Computed values

clean Ru(0001) surface, surface Ru atom (bonded to 9 Ru, and to C of the adsorbate; 0.1 Å above the adsorbate-free surface's top heavy atom) beside intact adsorbed hexafluoroacetylacetone (enol), surface concentration Γ = 0.99 nm⁻² / r2SCAN ΔSCF on r2SCAN+rVV10 geometries (remark: its lab check passed, but had no case like this) / Ru 3d5/2 binding energy (referenced to the Fermi level, calibrated to one measured line) 279.61 eV / Ru 3d5/2 BE shift from the substrate signal -0.38 eV / Ru 3d5/2 initial-state shift vs. the substrate line -0.35 eV / final-state contribution to the Ru 3d5/2 core-level shift relative to the substrate peak -0.03 eV
clean RuAl(110) slab, surface Ru atom (bonded to H, 6 Al and 4 Ru, and to C of the adsorbate; 0.1 Å above the adsorbate-free surface's top heavy atom) beside reacted SiMe3(OMe) (split into C3H9OSi (on Al and Ru) and CH3 (on Al and Ru)), surface concentration Γ = 1.00 nm⁻² / RPBE ΔSCF on r2SCAN+rVV10 geometries (remark: its lab check passed, but had no case like this; its calibration, in a metal, may not carry over; other products may be lower) / Ru 3d5/2 binding energy (referenced to the Fermi level, calibrated to one measured line) 278.79 eV